Computed values

According to DFT-PBEsol, a (010)-oriented surface of SnGeTe₂ (Cm, No. 8) (6.4 Å thick film) has an average nearest-neighbor distance ⟨dNN⟩ of 2.753 Å, a height difference between the highest and lowest nuclei in the film of 4.273 Å and a shortest nearest-neighbor distance of 2.567 Å. At the DFT-PBEsol level, a (100)-oriented surface of MnP (Pnma, No. 62) (10.3 Å thick film) shows an average nearest-neighbor distance ⟨dNN⟩ of 2.252 Å, a height difference between the highest and lowest nuclei in the film of 9.522 Å and a shortest nearest-neighbor distance of 2.240 Å. At the PBE+D3(BJ) level, a sheet of RhAsI (P3m1) (1 layer) shows an average nearest-neighbor distance ⟨dNN⟩ of 2.560 Å, a thickness d from the bottommost to the topmost atom of 2.859 Å and a unit cell dimension a of 3.781 Å. At the DFT-PBEsol level, a (112̄0)-oriented surface of Sn₃CuAu₂ (R3̄c, No. 167) (7.4 Å thick film) shows an average nearest-neighbor distance ⟨dNN⟩ of 2.647 Å, a height difference between the highest and lowest nuclei in the film of 5.790 Å and a shortest nearest-neighbor distance of 2.593 Å. At the DFT-PBE level, a (101̄0)-oriented surface of BiTlTe₂ (R3̄m, No. 166) (6.6 Å thick film) shows an average nearest-neighbor distance ⟨dNN⟩ of 3.077 Å, a height difference between the highest and lowest nuclei in the film of 7.622 Å and a shortest nearest-neighbor distance of 2.812 Å. At the DFT-PBEsol level, a (100)-oriented surface of GaLaSrO₄ (I4mm, No. 107) (5.8 Å thick film) shows an average nearest-neighbor distance ⟨dNN⟩ of 2.076 Å, a height difference between the highest and lowest nuclei in the film of 4.152 Å and a shortest nearest-neighbor distance of 1.894 Å. At the DFT-PBE level, the (11-20) surface of InGaPSb (R3m) (8.6 Å film) shows an average nearest-neighbor distance ⟨dNN⟩ of 2.533 Å, a height difference between the highest and lowest nuclei in the film of 7.739 Å and a shortest nearest-neighbor distance of 2.398 Å. At the DFT-PBE level, the (100) surface of Li3Mg2 (C2/m) (7.2 Å film) shows an average nearest-neighbor distance ⟨dNN⟩ of 2.865 Å, a height difference between the highest and lowest nuclei in the film of 5.337 Å and a shortest nearest-neighbor distance of 2.850 Å.